DFT-LDA predicts that Al0.67Sc0.33N with 8.33% cation-site In doping in the layered-hexagonal (h-BN-type) phase, layers held planar (stress-free, one quasi-random Al28Sc16In4N48 cell) (remark: not checked against measurements) has a unit-cell edge length a of 3.444 Å and a lattice constant c of 4.291 Å.